{"formula": "Al3P2As", "sg": "P3m1, no. 156", "case": "neutral v_As, supercell of 24 atoms", "xc": "r²SCAN", "maximum spin magnetic moment on a single atom [μ_B]": 0.070}
{"formula": "KAgReCl6", "sg": "P312", "xc": "r²SCAN", "maximum spin magnetic moment on a single atom [μ_B]": 2.466}
{"formula": "CuC4N2H4Cl2", "case": "sheet", "xc": "r²SCAN", "maximum spin magnetic moment on a single atom [μ_B]": 0.609}
{"formula": "Cm3CdO4", "sg": "R-3m, no. 166", "xc": "PBEsol+U", "maximum spin magnetic moment on a single atom [μ_B]": 6.533}
{"formula": "ScNi2AsO6", "sg": "R3", "xc": "PBEsol+U", "maximum spin magnetic moment on a single atom [μ_B]": 1.717}
{"formula": "AsOF", "sg": "Cc, no. 9", "case": "Ge_As, on 1 of 12 sublattice sites", "xc": "HLE17", "remark": "doubtful: differences from other cells or methods may come from unequal k-meshes, smearings or other settings", "maximum spin magnetic moment on a single atom [μ_B]": 0.420}
{"formula": "TaNbMoMn (1 1 0)", "sg": "P4mm, no. 99", "case": "6.6 Å slab", "xc": "HSE06", "maximum spin magnetic moment on a single atom [μ_B]": 3.908}
{"formula": "GdSiO", "sg": "C2/m", "xc": "PBEsol", "maximum spin magnetic moment on a single atom [μ_B]": 6.800}